Computed values

Within DFT-r2SCAN, NbFeP (Pnma, no. 62) is found to have an energy above competing phases of -49 meV/atom and a states at Fermi level of 0.26 per eV per atom.
Within DFT-r2SCAN, YPaIr₂Ge₄ (Immm, no. 71) is found to have an energy above competing phases of -12 meV/atom and a states at Fermi level of 0.38 per eV per atom.
Na₂AlBS₄ (I4̄, no. 82) was studied in r2SCAN+rVV10, where its energy above competing phases equals 45 meV/atom.
Cd₅Te₄Cl₂ (C2/c, no. 15) was studied in r2SCAN+rVV10, where its energy above competing phases equals 19 meV/atom.
Within DFT-r2SCAN, Nb2V3Ga (Amm2) is found to have an energy above competing phases of 24 meV/atom and a states at Fermi level of 0.62 per eV per atom.
Within r2SCAN+D4, YCuOS (Cmme, no. 67) is found to have an energy above competing phases of 65 meV/atom.
CaThIr₂P₂ (P3̄m1, no. 164) was studied in DFT-r2SCAN, where its energy above competing phases equals 64 meV/atom and its states at Fermi level equals 0.67 per eV per atom.
Within r2SCAN+rVV10, AlI₃ (P2₁/c, no. 14) is found to have an energy above competing phases of 7 meV/atom.
Within vdW-DF3-opt2, KF₅ (Fmm2, no. 42) is found to have an energy above competing phases of 5 meV/atom.
TaRh₂Zn (Fm3̄m, no. 225) was studied in DFT-r2SCAN, where its energy above competing phases equals 50 meV/atom and its states at Fermi level equals 0.67 per eV per atom.
LiPtH (P4/mmm, no. 123) was studied in DFT-r2SCAN, where its energy above competing phases equals 34 meV/atom and its states at Fermi level equals 0.20 per eV per atom.
Within r2SCAN+rVV10, CaBi2Br2 (P-3m1) is found to have an energy above competing phases of 50 meV/atom.
BaRhSn₂Sb (I4mm, no. 107) was studied in DFT-r2SCAN, where its energy above competing phases equals 17 meV/atom and its states at Fermi level equals 0.32 per eV per atom.
RhBe3 (I4/mmm) was studied in DFT-r2SCAN, where its energy above competing phases equals 44 meV/atom and its states at Fermi level equals 0.24 per eV per atom.
Within DFT-r2SCAN, Li₃Sc(BO₃)₂ (P1, no. 1) is found to have an energy above competing phases of 22 meV/atom.
Within r2SCAN+D4, GeCl₃ (R3̄, no. 148) is found to have an energy above competing phases of 8 meV/atom.
Within r2SCAN+rVV10, BaAc₂Te₂Se (Immm, no. 71) is found to have an energy above competing phases of 34 meV/atom and a states at Fermi level of 0.44 per eV per atom.
NaPdTl2 (P4/mmm) was studied in DFT-r2SCAN, where its energy above competing phases equals 10 meV/atom and its states at Fermi level equals 0.35 per eV per atom.
Within DFT-r2SCAN, SrMg₄Zn (Cmcm, no. 63) is found to have an energy above competing phases of 15 meV/atom.
Nb₂WHTe₆ (Cm, no. 8) was studied in DFT-r2SCAN, where its energy above competing phases equals 13 meV/atom.
PdGa2 (Fm-3m) was studied in DFT-r2SCAN, where its energy above competing phases equals 20 meV/atom and its states at Fermi level equals 0.35 per eV per atom.
Within DFT-r2SCAN, CsSb₄F₁₃ (C2, no. 5) is found to have an energy above competing phases of -7 meV/atom.
LuAlO₃ (R3c, no. 161) was studied in DFT-r2SCAN, where its energy above competing phases equals 60 meV/atom.
Li₃PO₂S₂ (P2₁/c, no. 14) was studied in r2SCAN+rVV10, where its energy above competing phases equals 14 meV/atom.